Simulation summary

formula  space group  case  theory  remark  result
wurtzite GaN  P6$_3$mc  vacancy–hydrogen defect pair (V$_{N}$–H$_{i}$), charge +2, atom: Ga with 3 N at 1.88 Å, 2.3 Å from the defect  r²SCAN  the H fills the vacancy  ground-state Bader charge of Ga 1.53 e; Δq$_{Bader}$(Ga) relative to the pristine bulk -0.08 e
pristine β-Ga$_2$O$_3$(010)  -  surface Ga atom (bonded to 3 O, and to O of the adsorbate; 0.2 Å below the adsorbate-free surface's top heavy atom) beside intact adsorbed hexafluoroacetylacetone (enol), coverage 0.73 per nm²  r2SCAN on r2SCAN+rVV10 geometries  the surface is metastable, as it has a lower form; at best metastable, as a reacted form is lower; a bond of the surface opens  ground-state Bader charge of Ga 1.87 e; Bader charge of Ga with the core hole (hole charge included) 2.26 e